Relaxed structures from a DFT study of Ti on Al's site near the interface of amorphous Al2O3 on amorphous InGaZnO4

They can include metastable forms and reference structures, such as a clean host or a free molecule. Learned potentials proposed many of the starting structures, and made any amorphous part.

A periodic cell (Al103Ga40In40O316TiZn40, net moment 1 μB), relaxed in HSE06:
540
Lattice="11 11 0 -11 11 0 0 0 25.6374" pbc="T T T"
O -3.424 9.465 0.219
O 7.601 9.514 0.171
O 0.256 9.907 0.233
O 0.269 20.908 0.218
Ga -2.691 3.731 0.281
Ga -2.691 14.751 0.304
In 2.548 3.918 0.482
In 2.589 14.956 0.473
O -5.304 7.191 0.628
Zn 6.841 11.19 0.627
Zn -4.089 11.229 0.659
Zn -7.457 11.543 0.67
Zn 3.535 11.538 0.656
O 5.718 7.143 0.885
In -1.615 20.076 1.017
Ga -5.313 5.313 1.073
O -2.042 5.317 1.06
In -0.068 6.119 1.139
In -7.422 7.521 1.061
In 3.534 7.477 1.096
O 1.366 7.7 1.117
In -1.599 9.068 1.054
Ga -5.348 16.23 1.145
O -2.028 16.319 1.091
In -0.047 17.139 1.141
O 1.406 18.71 1.115
O -5.181 14.209 1.193
O 5.841 14.251 1.19
O 3.796 5.366 1.277
O 3.834 16.4 1.276
O -1.928 2.677 1.613
Zn -0.024 2.873 1.626
O -7.66 9.809 1.581
O 3.331 9.801 1.575
O -7.949 13.198 1.646
O 3.048 13.215 1.62
O -1.92 13.676 1.614
Zn -0.009 13.887 1.61
O 0.376 0.947 1.721
O 0.385 11.954 1.722
Zn -9.542 9.64 1.817
Zn 1.456 9.645 1.823
O 0.897 4.467 2.187
O 0.912 15.477 2.178
O -5.191 11.281 2.325
O 5.782 11.285 2.317
O -1.354 7.518 2.517
O 8.811 10.529 2.518
O -2.196 10.556 2.486
O -1.336 18.529 2.499
Ga -5.192 13.095 2.593
Ga 5.808 13.102 2.561
O -4.625 5.576 2.862
Zn -2.568 5.778 2.922
O -4.637 16.492 2.924
Zn -2.557 16.793 2.948
O -6.706 7.699 3.069
O 4.237 7.686 3.101
Ga -0.631 11.286 3.084
Ga 10.37 11.274 3.091
Ga -8.162 13.008 3.444
Ga 2.841 13.018 3.421
Zn -2.155 2.841 3.521
O 0.401 9.71 3.488
In -6.731 9.871 3.464
In 4.257 9.868 3.46
Zn -2.148 13.849 3.521
O 0.423 20.715 3.492
O 1.057 6.702 3.719
O 1.069 17.71 3.706
O -3.831 13.036 3.828
O 7.157 13.034 3.815
O -6.404 13.644 3.903
O 4.596 13.657 3.874
Ga -0.252 18.97 3.934
Ga 1.336 4.857 3.972
Ga -0.264 7.961 3.95
Zn 4.999 15.665 3.981
Ga 1.353 15.867 3.961
In -3.617 10.896 4.139
In 7.377 10.888 4.124
O -8.097 11.335 4.134
O 2.889 11.34 4.108
Zn -6.021 15.651 4.057
O -1.713 4.54 4.258
Zn 2.857 7.107 4.321
In -4.989 7.324 4.293
In 5.995 7.307 4.265
O -1.699 15.535 4.276
Zn 2.886 18.108 4.264
O 1.629 2.993 4.365
O -4.973 9.379 4.403
O 6.021 9.363 4.378
O 1.639 14.001 4.357
O -0.887 1.442 4.49
O -0.883 12.444 4.487
O 3.191 5.166 4.595
O 3.214 16.172 4.56
O -3.113 6.902 5.022
Zn -9.389 10.162 5.041
Zn 1.599 10.177 5.033
O -3.122 17.884 4.994
O -8.024 8.818 5.133
O 2.96 8.833 5.152
O -2.255 10.069 5.515
O 8.728 10.065 5.521
Ga -5.319 13.377 5.537
Ga 5.697 13.389 5.499
O 6.169 15.191 5.526
O -4.841 15.173 5.579
Zn 0.118 2.941 5.679
O -0.381 8.107 5.744
Zn 0.124 13.959 5.67
O -0.388 19.106 5.728
O 0.835 4.897 5.894
O -4.449 11.849 5.944
O 6.554 11.853 5.93
O 0.858 15.908 5.883
In -2.763 5.005 5.955
In -2.764 15.996 5.962
O -5.949 6.833 6.128
O 5.047 6.826 6.117
In 2.765 4.031 6.401
In 2.787 15.029 6.367
In -1.229 11.537 6.495
In 9.762 11.527 6.495
In -2.352 8.227 6.577
O -6.886 13.312 6.605
O 4.133 13.315 6.582
In -2.363 19.216 6.555
Zn 0.269 6.537 6.725
O -10.181 10.73 6.733
O 0.818 10.734 6.731
Zn 0.275 17.544 6.707
In -7.134 8.291 6.941
In 3.879 8.294 6.942
O -1.278 2.588 7.043
O -1.271 13.598 7.039
Zn -8.274 11.927 7.13
Zn 2.739 11.935 7.118
O 1.477 2.526 7.2
O 1.489 13.532 7.185
O -6.854 10.386 7.31
O 4.155 10.39 7.305
Zn -5.372 5.392 7.387
O -1.616 6.306 7.375
Zn -5.373 16.386 7.391
O -1.613 17.308 7.362
O 1.724 7.688 7.619
O 1.723 18.696 7.616
In -4.633 10.813 7.685
In 6.371 10.813 7.67
O -3.573 4.432 7.787
O -3.943 8.812 7.819
O 7.048 8.804 7.802
O -3.562 15.437 7.803
Ga 0.819 9.305 7.923
Ga 0.816 20.308 7.934
O 3.979 4.491 8.018
O 3.984 15.49 7.999
O -2.564 11.422 8.157
O 8.433 11.416 8.16
In -2.911 13.559 8.517
In 8.085 13.556 8.514
Ga -6.594 13.712 8.57
Ga 4.413 13.717 8.555
O -0.867 9.062 8.661
O -4.92 12.891 8.657
O 6.081 12.887 8.652
O -0.867 20.064 8.669
In 0.235 3.017 8.825
In 0.248 14.02 8.813
Zn -2.45 5.512 9.017
O -6.803 8.321 9.036
O 4.197 8.324 9.034
Zn -2.429 16.514 9.016
O -7.668 12.162 9.127
O 3.335 12.168 9.117
Ga -7.116 10.215 9.202
Ga 3.887 10.22 9.196
O -5.085 6.107 9.282
O 5.908 6.111 9.277
O -9.026 9.766 9.362
O 1.976 9.769 9.352
O -0.035 1.094 9.569
O -1.566 3.793 9.641
Zn 2.249 7.592 9.582
In 6.297 8.135 9.642
O -0.033 12.098 9.559
O -1.553 14.792 9.639
Zn 2.25 18.59 9.582
In -4.705 8.134 9.65
O -5.302 10.381 9.796
O 5.703 10.378 9.789
O 1.659 3.899 10.024
In -1.631 10.925 9.99
In 9.365 10.922 9.995
O 1.665 14.901 10.019
Zn 1.669 11.512 10.145
O -2.676 7.058 10.232
Ga -1.017 7.909 10.158
Zn -9.332 11.511 10.154
O -2.674 18.056 10.23
Ga -1.015 18.909 10.163
Ga 4.692 5.293 10.368
O 0.481 6.927 10.407
O -6.49 14.435 10.382
O 4.516 14.437 10.371
Ga 4.7 16.294 10.377
O 0.484 17.925 10.407
Zn -4.861 12.241 10.559
Zn 6.139 12.237 10.551
O -2.909 12.503 10.595
O 8.09 12.501 10.596
O 3.214 6.428 10.771
O 3.217 17.428 10.773
Ga 2.86 3.028 11.198
Ga 2.867 14.025 11.187
O -1.258 9.376 11.32
O -1.261 20.373 11.325
In 1.186 5.328 11.613
In 1.197 16.329 11.612
In -1.809 2.842 11.744
O -8.819 12.42 11.727
O 2.179 12.422 11.719
In -1.804 13.848 11.736
O -7.614 9.365 11.862
O 3.387 9.362 11.856
O -5.558 5.934 12.036
O 5.44 5.932 12.029
Zn -3.455 6.272 11.979
Ga -6.775 7.52 11.99
Ga 4.225 7.518 11.985
O -5.105 8.484 11.961
O 5.897 8.482 11.959
Zn -3.461 17.269 11.973
O -5.739 12.217 12.246
O 5.259 12.213 12.238
O -0.06 3.697 12.269
O -0.058 14.704 12.263
O -2.886 4.517 12.405
Zn -6.003 10.332 12.418
Zn 5.001 10.327 12.413
O -2.883 15.518 12.405
O 2.836 4.267 12.523
O 2.847 15.262 12.516
O -0.866 1.088 12.803
O -0.866 12.098 12.803
Ga 0.954 1.271 13.076
Ga -1.204 8.94 13.12
Ga 0.956 12.276 13.072
Ga -1.206 19.935 13.123
O -2.698 7.756 13.223
O -2.7 18.749 13.225
Ga -8.709 9.115 13.348
Ga 2.292 9.114 13.342
Zn 4.354 4.901 13.44
O 0.548 8.283 13.436
Zn 4.357 15.897 13.444
O 0.547 19.28 13.44
O 3.273 7.358 13.523
O 3.27 18.36 13.527
O 0.595 5.618 13.656
Ga -5.06 13.041 13.701
Ga 5.945 13.034 13.69
O 0.612 16.613 13.662
Ga -4.309 8.438 13.768
Ga 6.689 8.433 13.768
O -3.21 13.187 13.795
O 7.794 13.183 13.783
O -9.457 10.753 13.933
O 1.547 10.756 13.924
O -5.124 14.843 14.029
O 5.877 14.835 14.031
Al 0.06 15.001 14.043
Al 0.062 4 14.055
Al -3.241 4.056 14.068
O -4.75 10.186 14.079
O 6.253 10.182 14.078
Al -3.24 15.058 14.068
O 1.019 2.544 14.348
O 1.02 13.551 14.345
O -1.504 9.937 14.612
O 9.491 9.934 14.613
Al 0.657 6.986 14.663
Al 0.66 17.984 14.666
In -1.691 12.065 14.796
In 9.313 12.067 14.796
O -1.545 14.827 14.85
O -1.551 3.817 14.85
O -3.521 5.579 15.046
O -7.879 9.234 15.123
O 3.123 9.234 15.116
O -3.522 16.575 15.052
O -5.247 7.609 15.228
O 5.753 7.604 15.229
Al -7.344 7.511 15.337
Al 3.655 7.51 15.335
O 4.136 5.701 15.357
O 5.327 12.449 15.373
O -5.68 12.452 15.382
O 4.141 16.703 15.357
O -0.788 7.24 15.621
O -0.789 18.236 15.619
Al -9.042 10.441 15.672
Al 1.962 10.442 15.662
Al -4.811 10.934 15.676
Al 6.193 10.931 15.675
Al -5.158 5.694 15.83
O 1.986 6.78 15.757
O 3.089 14.413 15.844
Al -5.163 16.684 15.83
O 1.988 17.779 15.762
O 3.084 3.411 15.852
Al 1.417 2.534 16.095
O 0.679 4.275 16.12
Al 2.461 5.056 16.1
Al -2.353 6.496 16.061
Al -1.157 8.975 16.074
Al 1.421 13.535 16.091
O 0.685 15.272 16.145
Al 2.468 16.056 16.102
Al -2.352 17.491 16.063
Al -1.158 19.972 16.071
O -3.174 11.321 16.225
O 7.83 11.322 16.223
O -8.75 12.006 16.324
O 2.253 12.007 16.313
O -2.801 8.25 16.371
O 8.199 8.243 16.382
O 0.484 9.664 16.377
Al -6.396 13.761 16.424
Al 4.617 13.769 16.406
O 0.477 20.665 16.385
O -0.46 1.88 16.467
O -0.461 12.877 16.46
Al -1.157 3.584 16.668
Al -1.16 14.581 16.666
O -5.458 9.755 16.802
O 5.545 9.752 16.801
O -5.245 15.099 16.784
O 5.765 15.106 16.78
Al -4.479 8.222 16.933
Al 6.517 8.213 16.935
O -2.055 5.15 17.201
O -2.913 13.813 17.246
O 8.09 13.814 17.248
O -2.064 16.145 17.206
O -7.025 7.67 17.3
O 3.972 7.671 17.301
O -4.331 6.394 17.365
O -4.341 17.386 17.371
Al -3.7 4.328 17.621
Al -3.71 15.325 17.623
O -8.265 10.168 17.701
O 2.741 10.171 17.697
Al -6.802 9.317 17.847
Al 4.203 9.317 17.849
Al -3.096 12.159 17.776
Al 7.911 12.159 17.774
O 2.534 5.221 17.868
O -6.702 12.937 17.939
O 4.314 12.939 17.916
O 2.543 16.218 17.872
O 1.547 2.585 18.073
Al 0.997 9.585 18.084
Al 2.65 12.064 18.137
O 1.549 13.579 18.067
Al 0.995 20.586 18.094
Al -8.362 12.058 18.153
Al 2.745 6.884 18.34
Al 2.746 17.884 18.338
O -0.669 3.522 18.504
O -0.805 9.093 18.548
O -0.672 14.513 18.497
Al -0.105 1.799 18.643
Al 1.166 4.312 18.639
O 1.387 7.955 18.579
O 6.499 11.538 18.648
Al -0.105 12.789 18.632
Al 1.148 15.314 18.607
O 1.387 18.952 18.571
O -0.8 20.096 18.567
O -4.257 8.501 18.715
O 6.725 8.49 18.722
O -4.509 11.551 18.654
O -1.668 11.81 18.745
O -10.125 11.213 18.834
O 0.875 11.202 18.832
O 9.334 11.818 18.753
O 0.134 5.752 18.914
O 0.118 16.756 18.871
Al -3.784 6.791 19.143
Al -1.531 5.055 19.213
Al -1.536 16.054 19.197
Al -3.792 17.784 19.151
O -3.524 4.754 19.329
O -2.047 6.839 19.324
Al -0.298 7.444 19.278
O -3.539 15.746 19.334
O -2.055 17.837 19.328
Al -0.299 18.44 19.272
Al -5.886 12.515 19.479
Al 5.133 12.518 19.454
O -6.442 9.356 19.63
O 4.553 9.364 19.639
Al -1.517 10.299 19.643
Al 9.492 10.309 19.652
Al -4.616 9.977 19.79
Al 6.389 9.972 19.796
O 3.484 6.742 19.945
O -7.657 11.884 19.893
O 3.36 11.907 19.867
O 3.481 17.744 19.946
O 1.917 4.246 20.345
O 1.858 15.262 20.336
O 0.46 1.926 20.449
O -5.035 6.399 20.351
O 5.967 6.401 20.376
O 0.448 12.91 20.434
O 6.004 13.816 20.427
O -3.003 10.178 20.5
O 8.004 10.172 20.499
O -5.049 13.826 20.471
Al -6.142 7.772 20.738
Al 4.857 7.784 20.735
Al -10.022 11.209 20.719
Al 0.958 11.196 20.716
O -8.94 9.76 20.843
Al -4.828 15.635 20.792
Al 6.167 15.636 20.775
O -1.229 4.717 20.944
O 2.074 9.771 20.859
Al -7.248 10.461 20.948
Al 3.753 10.507 20.93
O -5.422 11.366 20.883
O 5.589 11.369 20.879
O -1.222 15.708 20.921
O 0.099 7.493 21.006
Al 2.968 16.469 21.043
O 0.125 18.463 20.994
Al 2.957 5.497 21.071
O -0.561 10.357 21.077
O -0.553 21.384 21.083
Al 1.311 3.013 21.47
O -4.796 8.796 21.451
O 6.207 8.809 21.461
Al 1.294 14 21.453
O 4.388 15.552 21.618
O 4.393 4.654 21.738
Al 0.05 5.792 21.804
Al 1.654 8.178 21.77
Al -4.403 12.673 21.817
Al 6.631 12.689 21.764
Al 0.1 16.756 21.773
Al 1.668 19.171 21.762
O 3.613 8.213 22.005
O -7.38 8.274 21.992
O 1.813 6.294 22.145
Al -3.408 9.63 22.128
Al 7.608 9.639 22.137
O 1.854 17.277 22.142
O -2.734 13.343 22.241
O 8.268 13.377 22.218
O -3.821 4.852 22.302
O -3.798 15.836 22.299
Al -2.127 4.206 22.392
Al -2.093 15.195 22.38
O -9.995 11.467 22.531
O 0.968 11.479 22.525
O -8.303 13.456 22.494
O 2.672 13.468 22.491
O 0.452 3.99 22.628
O 0.425 14.949 22.618
O 3.837 10.996 22.71
O -7.131 10.941 22.753
Al -0.404 10.24 22.868
Al 4.144 14.343 22.889
Al -6.857 14.359 22.923
Al -0.389 21.243 22.867
O -1.948 9.077 22.983
O -4.003 11.116 23.004
O 7.072 11.175 22.988
O -1.926 20.07 22.974
O -1.22 5.946 23.079
O 5.573 13.299 23.097
O -5.392 13.393 23.131
O -1.117 16.909 23.077
O 0.765 8.864 23.275
Al -8.531 11.855 23.303
Al 2.432 11.868 23.293
O 0.762 19.847 23.263
O -5.967 6.472 23.564
Al -6.848 7.936 23.618
Al 4.146 8.089 23.646
Al -4.432 5.764 23.701
Al -5.646 10.851 23.725
Al 5.357 11.044 23.66
Al -4.361 16.73 23.716
Al -1.621 18.448 23.718
O 5.236 6.737 23.828
Al -1.727 7.464 23.755
Al 8.649 12.678 23.826
Al -2.311 12.722 23.863
O -3.256 18.027 24.141
O -1.687 3.541 24.182
O -3.422 7.161 24.184
O -5.629 9.144 24.234
O 5.295 9.354 24.182
O -1.023 11.524 24.177
O 9.988 11.536 24.159
O -1.697 14.547 24.196
Al 0.091 3.918 24.315
Al 0.093 14.938 24.312
O 4.078 14.504 24.648
O -6.944 14.482 24.683
O 2.829 8.067 24.782
O 2.84 19.064 24.753
Al 1.032 8.398 25.012
O -8.86 11.54 24.959
O 2.125 11.533 24.95
Al -5.282 13.657 25.026
Al 5.72 13.7 25.037
Al 1.055 19.398 25.006
O -4.333 4.604 25.081
Ti 6.437 8.076 25.125
O -4.341 15.577 25.105
O 0.983 5.121 25.214
O -0.742 7.663 25.219
Al -4.443 8.223 25.18
O -5.808 11.819 25.218
O 5.177 11.894 25.231
O -3.5 12.958 25.182
O 7.49 12.997 25.154
O 1.009 16.119 25.214
O -0.688 18.651 25.216
O 0.578 2.567 25.334
O 0.551 13.566 25.32
Al 0.426 0.737 25.486
Al 0.419 11.741 25.49
